Calculated properties

Task: estimate the PBEsol on HSE06 geometries result for the Li_Al–Sc_Al pair in aluminum nitride (AlN) (charge +1, spin 3/2, about Cs symmetry, nucleus: Al with 4 N at 1.87 to 1.89 Å, 3.81 Å from the atom with the most spin, mean of 2 alike).
Answer: ²⁷Al quadrupolar coupling constant 2.86 MHz and spin density integrated over the atom's Voronoi cell 0.001 electrons